First-principles data

When Ga substituting for Mg in MgLa2SiO6 in R-3 (1 in 7) is calculated with r2SCAN meta-GGA (remark: doubtful), the substitution energy is 4.92 eV.

We ran DFT (PBEsol) on a substitutional Zr impurity at the Mg site (4-fold site) in majindeite (Mg2Mo3O8) (substitution level 1/4) (remark: doubtful: this method may have relaxed the cell to another structure than the given one) and found that its substitution energy is -0.18 eV.

We ran r2SCAN meta-GGA on a substitutional Sn impurity at the Fe site in cubic perovskite BaFeO3 (substitution level 1/8) (remark: doubtful) and found that its substitution energy is -0.96 eV.

We ran r²SCAN+rVV10 on a substitutional Mg impurity at the Mn site in beta-Mn3Al9Si (substitution level 1/6) and found that its substitution energy is 2.38 eV.

We ran DFT (PBEsol) on Br substituting for I in Na2ScO6I in R-3 (1 in 4) and found that its substitution energy is 4.62 eV.

We ran r2SCAN meta-GGA on a substitutional I impurity at the Se site (6-fold site) in Sb2Se2Te in R3m, rhombohedral (substitution level 1/14) (remark: doubtful: it includes the strain energy of another functional's geometry) and found that its substitution energy is 0.78 eV.

We ran r²SCAN+D3(BJ)+SOC on Ge substituting for In (site 3 of 3) in Cu4In3AlSe8 in P1 (1 in 6) (remark: doubtful: it includes the strain energy of another functional's geometry) and found that its substitution energy is 1.73 eV.

We ran r2SCAN meta-GGA on a substitutional Ag impurity at the Sn site in alpha-PbO2-type SnO2 (substitution level 1/8) and found that its substitution energy is 7.18 eV.

We ran r²SCAN+rVV10 on Nb substituting for Co in Co3Si in P63/mmc (1 in 18) and found that its substitution energy is 0.04 eV.

We ran DFT-LDA on a substitutional Zr impurity at the Al site (site 1 of 2) in D022 TiAl3 (substitution level 1/27) (remark: doubtful: it includes the strain energy of another functional's geometry) and found that its substitution energy is 0.47 eV.

We ran BEEF-vdW on As substituting for Si in Nb4AlSiC2 in P-6m2 (1 in 4) (remark: doubtful: it includes the strain energy of another functional's geometry) and found that its substitution energy is -0.05 eV.

When a substitutional In impurity at the Zn site in MgZnRhO4 in Imma, orthorhombic (substitution level 1/4) is calculated with DFT (PBEsol) (remark: doubtful), the substitution energy is -0.62 eV.

We ran r2SCAN meta-GGA on Rb substituting for Cs in Cs2Li2HfSe4 in C222 (1 in 8) and found that its substitution energy is 0.18 eV.

We ran r2SCAN meta-GGA on Hf substituting for Np in Np2Pt2In in P4/mbm (1 in 12) (remark: not the ground state; doubtful: it includes the strain energy of another functional's geometry) and found that its substitution energy is -0.43 eV.

We ran r2SCAN meta-GGA on a substitutional P impurity at the O site in Ca3SiO in Imma, orthorhombic (substitution level 1/6) and found that its substitution energy is 6.17 eV.

We ran r2SCAN meta-GGA on a substitutional Au impurity at the Cu site in CaY2Cu in P4/mmm, tetragonal (substitution level 1/8) and found that its substitution energy is -1.41 eV.

We ran r²SCAN+rVV10 on a substitutional Hf impurity at the Ta site (site 1 of 2) in 4Hc-TaSe2 (substitution level 1/16) (remark: doubtful: it includes the strain energy of another functional's geometry) and found that its substitution energy is -1.15 eV.

When a substitutional Cl impurity at the Se site (site 2 of 8) in V9Se8 in P1, triclinic (substitution level 1/16) is calculated with HSE06 hybrid DFT, the substitution energy is 0.93 eV.

When a substitutional Co impurity at the In site (3-fold site) in In3Se4 in R-3m, rhombohedral (substitution level 1/12) is calculated with DFT-LDA (remark: doubtful: it includes the strain energy of another functional's geometry), the substitution energy is 2.08 eV.

We ran r2SCAN meta-GGA on O substituting for C in Ti3AlC2 in P63/mmc (1 in 16) and found that its substitution energy is -3.75 eV.

We ran SevenNet-l3i5 (machine-learned potential) on a substitutional N impurity at the C site in Hf2PbC MAX phase (substitution level 1/8) and found that its substitution energy is -1.36 eV.

We ran r²SCAN+SOC on a substitutional Mo impurity at the Ta site in ZrTaIr2Si2 in P21/m, monoclinic (substitution level 1/4) (remark: doubtful: it includes the strain energy of another functional's geometry) and found that its substitution energy is 0.78 eV.

We ran DFT-LDA on a substitutional Li impurity at the Ga site in 2H-GaAs (substitution level 1/18) (remark: doubtful: it includes the strain energy of another functional's geometry) and found that its substitution energy is 0.95 eV.

When La substituting for Mo in β-MoGe2 in I4/mmm (1 in 9) is calculated with MACE-MPA-0 (machine-learned potential), the substitution energy is 1.31 eV.

When a substitutional Br impurity at the Te site in Cu2HgSnTe4 in I-42m, tetragonal (substitution level 1/16) is calculated with PET-MAD-S 1.6 (machine-learned potential), the substitution energy is -0.06 eV.

We ran PET-OMAD-S (machine-learned potential) on Ag substituting for Rh in Y2RhSi2 in C2/m (1 in 6) and found that its substitution energy is 1.69 eV.

When a substitutional N impurity at the O site (site 3 of 3) in NaPb2O6I in P21/c, monoclinic (substitution level 1/24) is calculated with DFT (PBEsol), the substitution energy is 4.68 eV.

We ran HSE06 hybrid DFT on a substitutional vanadium impurity at the W site in WAs2 in C2/m, monoclinic (substitution level 1/12) and found that its substitution energy is -1.17 eV.

We ran r2SCAN meta-GGA on a substitutional Mn impurity at the Nb site (site 1 of 2) in Nb3Ni5Sb5 in P1, triclinic (substitution level 1/6) and found that its substitution energy is 1.29 eV.

When Bi substituting for Pd in L12 PdCu3 in Pm-3m (1 in 8) is calculated with r²SCAN+SOC (remark: doubtful: it includes the strain energy of another functional's geometry), the substitution energy is 1.69 eV.

We ran DFT-LDA on a substitutional O impurity at the N site (site 4 of 4) in ZrTi2N3 in P-3m1, trigonal (substitution level 1/24) (remark: doubtful: it includes the strain energy of another functional's geometry) and found that its substitution energy is -1.45 eV.

When a substitutional Ag impurity at the Ru site (next to 8 Al, 2 Co, 1 Ni and 3 Ru) in Ru3CoNi2Al6 in Amm2, orthorhombic (substitution level 1/6) is calculated with DFT (PBEsol), the substitution energy is 1.22 eV.